Simulation summary

crystal; system; method; remark; trap energy above the monoclinic HfO₂ valence band, +3/+1 transition [eV]
an O vacancy with added H near the interface of monoclinic HfO2(001) on amorphous SiO2; 0.5 Å into the monoclinic HfO2 from interface 2; TASK; "one site in one model; the passivant doesn't stay bonded at the defect; includes a wider rearrangement of the stack; its depth differs with its charge; the same calculation in HSE06 missed its lab check"; 2.10